Computed values

According to r2SCAN with a full core hole, an O atom (neighbours Zn at 2.05 Å (which has 4 O), In at 2.15 Å (6 O), In at 2.21 Å (5 O), In at 2.27 Å (6 O); 2.4 Å from the defect) at an O vacancy (charge +2; the missing O was bonded to 4 In; nearest metals In at 2.2 Å, In at 2.4 Å, In at 2.4 Å, In at 2.4 Å and Zn at 3.6 Å) in amorphous phase of In-Ga-Zn-O with 5:1:3 cation stoichiometry (1 eV broadening, energy scale calibrated to ZnO's measured peak) (remark: not checked against measurements; a learned potential made the glass) has an O K-edge XAS peak cross-section (1st of 3 peaks) of 1.08 Mb, an absolute height of the 2nd of 3 peaks in the oxygen K-edge absorption spectrum of 0.85 Mb and a peak absorption cross section σ_peak at the oxygen K edge (3rd peak out of 3) of 0.34 Mb.
According to optB88-vdW//rev-vdW-DF2, CH2 adsorbed on Ir(111) precovered with 7.8 CH per nm² (1.03 nm² cell) (remark: the same calculation in rev-vdW-DF2 missed its lab check on clean surfaces; an adsorbed state may be short-lived) has a change in adsorption energy relative to the clean surface (positive = weaker binding) of 0.29 eV.
At the CCSD(T)//ωB97X-D3(BJ) level, the gas-phase dissociative ionization e⁻ + Sn(O)Me → SnO⁺ + CH3 + 2 e⁻ (remark: not checked against measurements) shows a thermochemical threshold E_th(0 K) of 10.18 eV.
According to RPBE on rescaled PBEsol geometries, the step running along the [1-10] direction on the (110) facet of cubic molybdenum (space group Im-3m) (unreconstructed, one layer high, from the vicinal (9 9 -2) surface with terraces 14.1 Å wide) (remark: such dipoles came out smaller than the few measured ones) has a step-edge dipole p_step per unit cell along the step (positive if the work function drops) of 0.337 D.
At the ωB97M-V/SMD//B3LYP-D4 with no outer waters level, the aqueous half-reaction [MoO3F(OH)]²⁻ + H2O + H⁺ + e⁻ ⇌ [MoOF(OH)4]²⁻ (remark: this method missed its lab check; the method's mean absolute error on like measurements is 0.49 V) shows a standard electrode potential vs SHE of -0.15 V.
At the HSE06 (partly with r2SCAN force constants) + T-matrix and Boltzmann transport level, the H interstitial (H_i) in wurtzite aluminium nitride (charge -1, no free-carrier scattering, 1e20 defects/cm³, averaged over directions) (remark: the same calculation in r2SCAN missed its lab check on dopants that give free carriers; the defect's scattering is probably a little low) shows a κ_lat at 300 K with defect-induced IFC changes alone (defect mass set to zero) of 263 W/(m K).
According to harmonic transition-state theory on r2SCAN+rVV10//rev-vdW-DF2, the reaction Al(Me-amd)* → Al* + Me-amd* on Al-terminated θ-CuAl2(001) precovered with 8.2 N per nm² (1.46 nm² cell, Me-amd: N,N'-dimethylacetamidinate) (remark: the same calculation in rev-vdW-DF2 missed its lab check on clean surfaces' barriers; the surface itself rearranges; the saddle has no imaginary mode on a rigid slab; the search may have missed a lower arrangement of the layer; may include a further rebuilding of the surface; the barrier may be too low, as DFT didn't follow the whole path; DFT didn't follow the whole path) has a log10 of the forward rate coefficient in s⁻¹ at 200 °C of -1.8, a log10 of the forward rate coefficient in s⁻¹ at 300 °C of 0.3 and a log10 of the forward rate coefficient in s⁻¹ at 400 °C of 1.8.
At the harmonic transition-state theory on rev-vdW-DF2 level, the dissociation of adsorbed CH2CHCHCH2O into adsorbed CH2CHCHCH2 and O on Ru(0001) (remark: this method missed its lab check on barriers) shows a log10 of the forward rate coefficient in s⁻¹ at 200 °C of 6.9, a log10 of the forward rate coefficient in s⁻¹ at 300 °C of 8.1, a log10 of the forward rate coefficient in s⁻¹ at 400 °C of 8.9 and a 300 °C reverse rate constant per site at unit coverages, log10(k/s⁻¹) of -1.8.
According to rev-vdW-DF2, the splitting of SiIOH* into OH* and SiI* on the tetragonal MoSi2(112) surface with silicon as the outermost layer (remark: not checked against measurements; the surface itself rearranges) has a Δ_rE for separately adsorbed species of -0.25 eV.
At the r2SCAN+rVV10 level, single Ir adatom on a free-standing pristine 1H-WS2 monolayer (where it lands) (remark: this method missed its lab check) shows an out-of-plane distance from the centre plane of the sheet of 2.66 Å.
According to B3LYP-D4/C-PCM, the second transition state in the aqueous cleavage of the Si-C bond of SiF3-CH3 (a cluster model of a low-k organosilicate) by F⁻ (1 further explicit water, etchant at 1 mol/L, associative path; at this point: Si-O forms) (remark: the vibrations don't confirm a saddle) has a Si–C distance to the leaving group of 1.894 Å, an imaginary frequency magnitude of 28 cm⁻¹, a d(Si–O) of the forming bond of 2.434 Å and an entering group–reaction centre–leaving group angle of 86 °.
According to ωB97X-D3(BJ), gaseous SnCl2(NHMe2)⁺ (doublet, cation of: dichloro(dimethylamine)tin) has a distance between the central Sn atom and a coordinating Cl atom of 2.284 Å, a tin–nitrogen distance of 2.217 Å, a Cl–Sn–Cl valence angle of 114 °, a smallest ∠(Cl–Sn–N) of 98 ° and a widest Cl–Sn–N angle of 99 °.
At the LAK on r2SCAN geometries level, an In atom (bonded to 5 O; 3.43 Å from the defect) at interstitial H (charge +1; as a hydroxyl; nearest metals Zn at 2.5 Å, Ga at 2.5 Å, In at 2.6 Å, In at 3.4 Å and In at 3.4 Å) in amorphous form of InGaZnO4 (remark: such values missed their lab check, which had only other elements; a learned potential made the glass) shows a C_Q(¹¹⁵In) of 122 MHz.
According to DD-r2SCAN, interstitial Ir in monoclinic HfO2 (space group P21/c) (net spin 2 μB at charge +5 and 1 μB at charge +4) (remark: an unsure charge correction; the host also self-traps holes; such values missed their lab check) has a vertical excitation energy from the VBM to the defect level, initial charge state +5 of 1.37 eV.
According to r2SCAN + Landauer transport, the (11-21) twin boundary in WC-type TaN (remark: this method missed its lab check on pure metals' clean boundaries; sensitive to the cell, as the crystal has few channels) has a resistance-area product of 38.7 fΩ m², a mean probability of electron backscattering at the interface of 56.0 % and a conductance per area from the Landauer formula of 0.01446 ×10¹⁵ S/m².
According to B2GP-PLYP-D3(BJ)//ωB97X-D3(BJ), the gas-phase dissociative ionization e⁻ + SiCl2(SH) → SiCl2⁺ + SH + 2 e⁻ (remark: not checked against measurements) has a thermochemical threshold E_th(0 K) of 11.53 eV.
At the HSE06+D3(BJ)//r2SCAN+rVV10 level, a 2-atom Cu cluster on α-cristobalite SiO2(101) with 4.9 Si-H per nm² (lowest form found, unreacted with the surface) (remark: the same calculation in r2SCAN+rVV10 missed its lab check) shows an E_b = [n E_adatom/slab − E_cluster/slab − (n − 1) E_slab]/n of 1.14 eV, an energy cost of splitting off one atom as an isolated adatom of 2.27 eV and an average binding energy per atom of the supported cluster, free-atom reference (positive = bound) of 1.29 eV.
According to LAK + Boltzmann transport with a constant mean free path, L12 TiPd3 (r2SCAN structure) (remark: the same calculation in r2SCAN missed its lab check; the mean Hall coefficient's sign depends on the scattering that is assumed) has an ordinary low-field Hall coefficient R_H at 295 K (negative for electrons) of -8.85 ×10⁻¹⁰ m³/C.
At the PBEsol + Boltzmann transport with a constant mean free path level, tetragonal Ir2ZnB2 (space group I4/mmm) (r2SCAN structure) (remark: not checked against measurements) shows a transverse ordinary magnetoresistance Δρ/ρ_0 (three-axis mean, B × mean free path = 100 T·nm) of 3.2 %, a transverse ordinary magnetoresistance Δρ/ρ_0 (three-axis mean, B × mean free path = 1000 T·nm) of 93 %, a longitudinal orbital magnetoresistance Δρ/ρ at Bℓ = 100 T nm, averaged over three axes of 1.5 % and a longitudinal orbital magnetoresistance Δρ/ρ at Bℓ = 1000 T nm, averaged over three axes of 20 %.
At the r2SCAN-D4//ωB97X-D3(BJ) level, the gas-phase dissociative ionization e⁻ + WO2(NMe2) → WO2 + NMe2⁺ + 2 e⁻ (remark: not checked against measurements; a ground state's spin is unsure; the ion is taken intact, though it has a lower isomer) shows a thermochemical threshold E_th(0 K) of 12.87 eV.
According to transition-state theory on optB88-vdW//r2SCAN+rVV10, the reaction MoOF4 → MoOF3* + F* at a full inhibitor layer of acetic acid (bound by AcOH + NH2* → C2H3O2* + NH3; 4.3 per nm²), less one molecule per cell, on NH2/NH-terminated amorphous Si3N4 (4.3 NH2/nm², 4.3 NH/nm²) (1.16 nm² cell, gas at 10 Pa) (remark: not checked against measurements; from a constrained structure, not a true saddle; its edge-sharing tetrahedra may be unusually reactive; one patch of a glass that a learned potential made; other bonds change too; the product can fall back, so it assumes a further step that takes 1 s; the slab has a lower form; the true top may be higher; with estimated vibrations) has a log10(r_net / s⁻¹) per site at 250 °C, competing reactions neglected of 1.1, a log10(r_net / s⁻¹) per site at 400 °C, competing reactions neglected of -1.7 and a log10(r_net / s⁻¹) per site at 550 °C, competing reactions neglected of -3.7.
According to harmonic transition-state theory on r2SCAN+rVV10//rev-vdW-DF2, the reaction W(Cp)* + O* → W(cyclo[CCHCHCHCH])* + OH* on W(110) (remark: the same calculation in rev-vdW-DF2 missed its lab check on barriers) has a log10 of the forward rate constant in s⁻¹ at 200 °C, per site at unit coverages of -2.6, a log10 of the forward rate constant in s⁻¹ at 300 °C, per site at unit coverages of 0.0, a log10 of the forward rate constant in s⁻¹ at 400 °C, per site at unit coverages of 1.8 and a 300 °C reverse rate constant per site at unit coverages, log10(k/s⁻¹) of 8.0.
According to ωB97M(2)//PBE0-D3(BJ), the gas-phase reaction InH3(NCMe) → InH3 + MeCN (NCMe: acetonitrile) (remark: this method missed its lab check) has a bond dissociation enthalpy at 298 K of 52.8 kJ mol⁻¹.
According to r2SCAN, C on Si's site near the interface of nitrided SiO2 on 4H-SiC(11-20) (2.3 Å into the 4H-SiC from interface 2, at a site bonded to 3 C + 1 N) (remark: one site in one model; shallow levels aren't counted) has a stable charge state across the 4H-SiC band gap of 0.00 e.